Computed values

* Ge3Sn5 [R3m]: MACE-MPA-0 (machine-learned potential) volume 31 Å³/atom
* rhombohedral YVN₂ [R3̄m, #166]: HSE06 volume 11 Å³/atom
* RhCu2Al3 [Cmmm]: PBEsol volume 13 Å³/atom
* orthorhombic ordered TaAl₁.₅In₀.₅ [Fmmm, #69]: OFR2 volume 22 Å³/atom